| compound | symmetry | case | method | remark | result | experimental value |
|---|---|---|---|---|---|---|
| GaAl4As4Sb | Imm2 | -0.75% biaxial strain in the (001) plane | DFT-PBEsol | - | theoretical VBM–CBM gap 0.87 eV | - |
| tetrafluorosilane (SiF4) | C2/c | +1% biaxial strain in the (001) plane | r²SCAN+D3(BJ) | - | me* 0.63 m_0 | - |
| Sb2AsS2 | C2/m | +1.5% biaxial strain in the (100) plane | r²SCAN+D3(BJ) | - | theoretical minimum direct band gap 0.640 eV | - |
| antifluorite Be2Si | - | - | DFT-PBEsol | - | heat of formation 0.22 eV/atom | - |
| hafnium dioxide (HfO2) | P42/nmc | - | mBJ | - | theoretical minimum direct band gap 6.470 eV | HfO2 (phase not stated): smallest direct gap 5.9 eV |
| NbTaLu2O8 | P-1 | - | DFT-HSE06 | - | theoretical VBM–CBM gap 5.12 eV | - |
| C18H10Br2N2O4 | P21/c | at 1 GPa | r²SCAN+D3(BJ) | doubtful: the cell's symmetry or starting geometry may have kept it from a lower structure | distance from oxygen to the closest atom in its first coordination shell 1.234 angstrom; largest O–ligand distance in the first coordination shell 1.255 angstrom | - |
| AlCdZr2 | P4/mmm | - | SOGGA | - | electronic density of states near the Fermi level (within about 0.2 eV) 0.697 states/eV per atom; ⟨vF⟩ 3.768 10⁵ m/s; G_VRH 46.41 GPa; VRH Young's modulus 121.2 GPa; C11 141.4 GPa; C12 89.14 GPa | - |